Simulation summary

[DD-r2SCAN] α-quartz silicon dioxide, Ag interstitial, net magnetization 1 μB (q = 0), 0 μB (q = -1), metastable geometry for q = -1 (remark: one charge is never the lowest (negative U); such barriers missed their lab check, and real ones can be far lower): classical electron-capture energy barrier from the crossing of the configuration-coordinate curves, initial charge 0 = 0.32 eV, electron capture barrier from Marcus theory (initial charge state 0) = 0.28 eV